r2SCAN+rVV10 run on cubic PtCuZnGa (space group F4̄3m) finished: net magnetic moment = 0.00 μB per atom
r2SCAN+U run on monoclinic K₃Mo₄O₁₂ (space group C2/m) finished: net magnetic moment = 0.00 μB per atom
DFT-r2SCAN run on monoclinic WMn₃B₄ (space group Pm) finished: net magnetic moment = 0.90 μB per atom
DFT-r2SCAN run on tetragonal V₇Ir (space group I4/mmm) finished: net magnetic moment = 0.00 μB per atom
DFT-r2SCAN run on tetragonal CoMn₄N₄ (space group I4/m) finished: net magnetic moment = 0.00 μB per atom
DFT-r2SCAN run on AgPtO3 (space group R-3) finished: net magnetic moment = 0.00 μB per atom
DFT-PBEsol run on Ta3Sn (space group Pm-3n) finished: net magnetic moment = 0.00 μB per atom
DFT-HSE06 run on La2MgHfO6 (space group P21/c) finished: net magnetic moment = 0.00 μB per atom
DFT-r2SCAN run on Cu2Th3S7 (space group P63) finished: net magnetic moment = 0.00 μB per atom
DFT-r2SCAN run on hexagonal Fe₁₀Ga₃Sb₄ (space group P6₃/m) finished: net magnetic moment = 1.46 μB per atom
DFT-r2SCAN run on orthorhombic Pt₃PbGe₂ (space group Cmcm) finished: net magnetic moment = 0.00 μB per atom
DFT-PBEsol run on Na9O3(PO4) (space group P-4m2) finished: net magnetic moment = 0.00 μB per atom